{"formula": "Sc2SbBi", "sg": "P6_3/mmc, no. 194", "xc": "vdW-DF3-opt1", "near-Fermi-level density of states (DOS, window half-width ≈ 0.2 eV) [states/eV per atom]": 0.231}
{"formula": "Ga2B2NAs3", "sg": "Cm, no. 8", "xc": "PBEsol", "near-Fermi-level density of states (DOS, window half-width ≈ 0.2 eV) [states/eV per atom]": 0.099}
{"formula": "Sc3ZrCu2 intermetallic", "sg": "P4/mmm, no. 123", "xc": "AM05", "near-Fermi-level density of states (DOS, window half-width ≈ 0.2 eV) [states/eV per atom]": 0.910}
{"formula": "magnesium copper gallium germanide (Mg3CuGa3Ge2)", "sg": "P-62m, no. 189", "xc": "LDA", "near-Fermi-level density of states (DOS, window half-width ≈ 0.2 eV) [states/eV per atom]": 0.286}
{"formula": "sodium manganese selenide (NaMnSe2)", "sg": "I-4m2, no. 119", "xc": "PBEsol", "near-Fermi-level density of states (DOS, window half-width ≈ 0.2 eV) [states/eV per atom]": 0.345, "avg. Fermi velocity vF [10⁵ m/s]": 3.859, "near-EF spin polarization [%]": 98.89, "maximum atom-resolved spin moment [μB]": 3.640}
{"formula": "HfAuLi2 intermetallic", "sg": "F-43m, no. 216", "case": "on the lattice of HfAuZn2", "xc": "vdW-DF3-opt2", "near-Fermi-level density of states (DOS, window half-width ≈ 0.2 eV) [states/eV per atom]": 1.224, "avg. Fermi velocity vF [10⁵ m/s]": 1.444}
{"formula": "molybdenum arsenide (MoAs2)", "sg": "C2/m, no. 12", "case": "+4.5% uniaxial strain along [001], other dimensions held", "xc": "MGGAC", "near-Fermi-level density of states (DOS, window half-width ≈ 0.2 eV) [states/eV per atom]": 0.264}
{"formula": "gadolinium nickel oxide (GdNiO3)", "sg": "R-3c, no. 167", "xc": "HSE06", "near-Fermi-level density of states (DOS, window half-width ≈ 0.2 eV) [states/eV per atom]": 0.087, "near-EF spin polarization [%]": 100, "maximum atom-resolved spin moment [μB]": 6.871}
{"formula": "sodium zinc fluoride (Na3ZnF6)", "sg": "R3, no. 146", "xc": "r2SCAN", "remark": "doubtful: the average over energy may be far from the value at the Fermi level itself, and can even change the other way", "near-Fermi-level density of states (DOS, window half-width ≈ 0.2 eV) [states/eV per atom]": 1.011}
{"formula": "CuIn", "sg": "P63/mmc", "case": "-1.5% uniaxial strain along [1-100]", "xc": "LDA", "near-Fermi-level density of states (DOS, window half-width ≈ 0.2 eV) [states/eV per atom]": 0.419, "avg. Fermi velocity vF [10⁵ m/s]": 10.47, "energy relative to the unstrained structure [meV per atom]": 0.660, "uniaxial stress (tension positive) [GPa]": -0.710}
{"formula": "Nb8Hf intermetallic", "sg": "I4/mmm, no. 139", "case": "on the lattice of Nb8V", "xc": "rev-vdW-DF2", "near-Fermi-level density of states (DOS, window half-width ≈ 0.2 eV) [states/eV per atom]": 1.441}
{"formula": "Si2Ge3C", "sg": "Imm2, no. 44", "case": "+1% biaxial strain in the (001) plane, other dimensions held", "xc": "PBEsol", "near-Fermi-level density of states (DOS, window half-width ≈ 0.2 eV) [states/eV per atom]": 0.049, "energy relative to the unstrained structure [meV per atom]": 2.491, "mean in-plane stress σ∥ (positive = tensile) [GPa]": 2.207}
{"formula": "Y4P3Se", "sg": "I4/mmm, no. 139", "xc": "GAM", "near-Fermi-level density of states (DOS, window half-width ≈ 0.2 eV) [states/eV per atom]": 0.214}
{"formula": "iron cobalt germanide (Fe2CoGe)", "sg": "P4/mmm, no. 123", "xc": "r2SCAN+SOC", "near-Fermi-level density of states (DOS, window half-width ≈ 0.2 eV) [states/eV per atom]": 0.788, "maximum atom-resolved spin moment [μB]": 2.664, "max. abs. orbital moment on a single atom [μB]": 0.066}
{"formula": "Y2Zn6Ga intermetallic", "sg": "P-3m1, no. 164", "xc": "LDA", "near-Fermi-level density of states (DOS, window half-width ≈ 0.2 eV) [states/eV per atom]": 0.581}
{"formula": "TiAu4", "sg": "I4/m", "case": "+1.5% uniaxial strain along [100]", "xc": "r2SCAN-L", "near-Fermi-level density of states (DOS, window half-width ≈ 0.2 eV) [states/eV per atom]": 0.720, "energy relative to the unstrained structure [meV per atom]": 0.814, "uniaxial stress (tension positive) [GPa]": 0.997}